Computed values

According to BLYP, SiS2 (space group Pna21) (+0.75% biaxial strain in the (001) plane) has a calculated energy gap of 3.2 eV.

According to HSE06, the cobalt aluminum silicide Co2Al2Si (space group P-3m1) (uniaxial strain ε = +1% along [0001]) has a calculated energy gap of 0.0 eV.